First-principles data

DFT-LDA predicts that neutral S on the Se site (3-fold site) in a sheet of Sb₆S₄Se₂Te₃ (periodic cell with 30 atoms) has a calculated largest energy gap near the Fermi level of 0.542 eV and a calculated ε(lowest unoccupied) − ε(highest occupied) of 0.542 eV.

MACE-MPA-0 (machine-learned potential) gives Ta6Ni7 in R-3m (remark: without LO-TO splitting) a highest phonon wavenumber at q = 0 (without LO–TO splitting) of 314 cm^-1.

PET-OMAD-S (machine-learned potential) predicts that InAl₂N₃ in #8 has a formation enthalpy of -0.92 eV per atom.

PBEsol+D3(BJ) gives a freestanding sheet of BaBi₂F₁₂ in #2 (2-layer stack) a conduction-band effective mass of 1.07 m0.

HSE03 gives a neutral F vacancy (site 2 of 2) in Rb₂PdAgF₆ in #139 (periodic cell with 30 atoms) (remark: doubtful: the run may have ended in a false, metastable or unconverged electronic or spin state) a DOS within ~0.4 eV of EF of 0.152 states/eV per atom.

r2SCAN+SOC predicts that a neutral Sc self-interstitial in ScHfZr₆ in #38 (periodic cell with 32 atoms) has a DOS within ~0.4 eV of EF of 0.972 states/eV per atom.

DFT (PBEsol) gives a B dopant on a C site in V₄C₂PS in #187 (on 1 of 8 sublattice sites) a substitution energy of 0.09 eV.

r2SCAN meta-GGA predicts that La₄Ni₃Pt₃Mn₂Si₈ in #5 has a mean interatomic distance between nickel and its 4 nearest neighbouring atoms of 2.351 Å and a mean interatomic distance between platinum and its 4 nearest neighbouring atoms of 2.503 Å.

HSE06 hybrid DFT predicts that TiRuCoGe in #216 has a DOS within ~0.2 eV of EF of 0.247 states/eV per atom, a DOS spin polarization near EF of 99.86 % and a maximum local spin moment of 1.474 μB.

HSE06 hybrid DFT gives the (0001) surface of MnNi3 in P63/mmc (4.0 Å film) a net spin moment of 1.75 μB/atom.

HISS predicts that a Pd dopant on a Cu site in Nb₂CuAl₃ in #194 (8.33% Pd-doped) has a DOS within ~0.4 eV of EF of 0.208 states/eV per atom.

r2SCAN+D3(BJ)-ATM predicts that a neutral O interstitial in MgLa₂Pd₂ in #127 (30-atom simulation cell, with respect to the elemental phases) has a defect formation enthalpy ΔHf of -5.27 eV.

PBEsol+D3(BJ) gives Ga substituting for In (site 1 of 4) in a sheet of In4Se3S (12.5% Ga) an E_vac − E_CBM of 4.53 eV.

WC gives a (100) slab of MgHgTe₂ in #31 (11.5-Å-thick slab) (remark: doubtful: it includes the strain energy of another functional's geometry) an E_surf of 0.33 J m-2.

r2SCAN meta-GGA predicts that Hf₂TiPt₂NiAl₃ in #38 has a compression modulus of 168 GPa.

r2SCAN+rVV10 gives a Pt dopant on a Re site in ReSTe in #119 (on 1 of 8 sublattice sites) a substitution energy of 1.24 eV.

SCAN gives P substituting for Te (next to 5 Pb and 1 Sn) in Pb6SnTe7 in R-3 (1 in 14) a calculated ε(lowest unoccupied) − ε(highest occupied) of 0.000 eV.

r2SCAN meta-GGA gives a film, in (100) orientation, of Ti₂PtNi₂ (ca. 10 Å thick, in the ordered crystal's own setting, outermost Ni sites occupied by Pd) a DOS within ~0.2 eV of EF of 0.589 states/eV per atom.

DFT (PBEsol) gives AgLiCdSiSe₄ in #82 a formation enthalpy of -0.55 eV per atom.

TM predicts that a S dopant on a N site in W₂N (ditungsten nitride) in #194 (on 1 of 8 sublattice sites) (remark: doubtful: it includes the strain energy of another functional's geometry) has a substitution energy of 1.62 eV.

optPBE-vdW predicts that Hf₄GeSi in #124 has a DOS within ~0.4 eV of EF of 0.462 states/eV per atom.

rVV10 gives CdSnSCl2 in Cmcm a compression modulus of 36 GPa.

r2SCAN meta-GGA predicts that S substituting for Se in Sc4As3Se in Cmmm (1 in 4) has a substitution energy of -0.44 eV.

HSE06 hybrid DFT gives Al3NiPt in P3m1 a volume of 14.8 Å3/atom.

DFT (PBEsol) gives HfTiMoNi in P4mm a DOS within ~0.4 eV of EF of 0.865 states/eV per atom.

DFT (PBEsol) gives neutral Zn on the Zr site in ZrRh₃Zn₂ in #164 (36-atom simulation cell, with respect to the elemental phases) a defect formation enthalpy ΔHf of 1.40 eV.

r2SCAN meta-GGA gives Y₃Ag₃Al₇Ge in #1 (distant dopant pair) (remark: doubtful: the reference from which the result counts may be unsound) a pair interaction energy (negative = attractive) of 0.068 eV.

DFT (PBEsol) predicts that a (110) slab of LaYAgZn in #99 (10.2-Å-thick slab) has a work function φ of 3.23 eV.

rVV10 predicts that a sheet of BaBi2O4 in C2/m (2 layers) has an IP of 4.81 eV.

r2SCAN meta-GGA predicts that V₆AlSn in #200 has a theoretical density of 6.526 g/cm3, a ⟨dNN⟩ of 2.378 Å, a mean interatomic distance between tin and its 12 nearest neighbouring atoms of 2.755 Å and a mean interatomic distance between aluminum and its 12 nearest neighbouring atoms of 2.681 Å.

HSE06 hybrid DFT gives a (101̄1) slab of VMo₆ in #166 (11.2-Å-thick slab) a work function φ of 3.93 eV.

r2SCAN meta-GGA predicts that a neutral Al-on-Co antisite (site 3 of 3) in Co5PtAl6 in Cmmm (36-atom cell) has a DOS within ~0.4 eV of EF of 0.322 states/eV per atom, a DOS spin polarization near EF of 34.09 %, a total spin moment ms of the cell of 8.029 μB and a maximum local spin moment of 0.877 μB.